DFT (r2SCAN) gives rhombohedral AgScSeS in R3m a formation enthalpy of -1.36 eV atom⁻¹.
r²SCAN+rVV10 predicts that triclinic C7H10I2N2OSe in P-1 has a formation enthalpy of -0.20 eV atom⁻¹.
DFT (r2SCAN) predicts that tetragonal NiRh2Pt9 in P4/mmm has a formation enthalpy of -0.04 eV atom⁻¹.
DFT (r2SCAN) gives tetragonal Y2Pd4ZnSn3 in P-4m2 a formation enthalpy of -0.73 eV atom⁻¹.